HISS gives a Si dangling bond (backed by three Si, a centre of the Pb family) near the interface of SiO2 on Si(110) (0.9 Å into the Si from interface 1, total charge 0, reaction: Si• + NH3 → Si-NH2 + H) (remark: one path at one site in one model; the bonds that change differ from those named; the released atom ends up bonded, not free; not checked against measurements) an energy of the transition state relative to the neutral dangling bond alone and NH3 in the gas of 1.07 eV. LC-ωPBE gives a Si DB backed by three Si atoms near the Si(001)/Al2O3 interface (0.5 Å into the Si from interface 2, the lower (001) face of Si against Al2O3, total charge 0, reaction: Si• + NH3 → Si-NH2 + H) (remark: one path at one site in one model; the bonds that change differ from those named; not checked against measurements) an energy of the transition state relative to the neutral dangling bond alone and NH3 in the gas of 0.80 eV.